DFT results

compound	space group	case	theory	remark	result
Nb3TiCN3	P3m1, trigonal	-3.6% [11-20] uniaxial strain, lateral dimensions fixed	LDA	-	DOS near E_F (about ±0.2 eV) 0.402 states/eV per atom
ZnAu5Sr	I-4m2, tetragonal	-	LDA (VWN)	doubtful: the k-mesh, or the interpolation on it, may be too coarse	DOS near E_F (about ±0.2 eV) 0.386 states/eV per atom
InNi2	C2/m, monoclinic	-	PBEsol	-	DOS near E_F (about ±0.2 eV) 0.817 states/eV per atom
Pd3Fe7	P3m1, trigonal	cell parameters taken from Fe7Co3	PBEsol	doubtful: it relaxed to a cell whose proportions differ from the given one's by over 8%	DOS near E_F (about ±0.2 eV) 1.111 states/eV per atom; spin polarization P close to the Fermi level -3.86 %; maximum site-projected spin moment 0.742 μB
Co2Fe5	C2/m, monoclinic	ε_[010] = +3%, uniaxial	mBEEF	-	DOS near E_F (about ±0.2 eV) 0.398 states/eV per atom; spin polarization P close to the Fermi level -30.50 %; maximum site-projected spin moment 2.711 μB
In2Te	Cmcm, orthorhombic	-	HSE06	-	DOS near E_F (about ±0.2 eV) 0.285 states/eV per atom
LuAlC	Cmcm	on the lattice of YAlC	PBEsol	-	DOS near E_F (about ±0.2 eV) 0.125 states/eV per atom
AlRhIrMg	F-43m, cubic	under biaxial strain of +1% in the (001) plane	optB88-vdW	-	DOS near E_F (about ±0.2 eV) 0.276 states/eV per atom; Fermi-surface average of v_F 9.073 10⁵ m/s; energy relative to the unstrained structure 2.724 meV/atom; average in-plane stress (tensile positive) 2.996 GPa
Pt3Co3Fe	Cm, monoclinic	cell parameters taken from FeCo3Ni3	HISS	-	DOS near E_F (about ±0.2 eV) 0.271 states/eV per atom; spin polarization P close to the Fermi level -20.50 %; maximum site-projected spin moment 3.195 μB
Zn2Ta2C	R-3m, rhombohedral	cell parameters taken from Ta2Au2C	r2SCAN+SOC	-	DOS near E_F (about ±0.2 eV) 0.412 states/eV per atom
HfGa2CdO6	P-6m2, hexagonal	-	mBEEF	doubtful: the cell isn't fully relaxed	DOS near E_F (about ±0.2 eV) 0.093 states/eV per atom
Zr5Mo2	I4/mmm	on the lattice of Nb5Mo2	r²SCAN	-	DOS near E_F (about ±0.2 eV) 1.290 states/eV per atom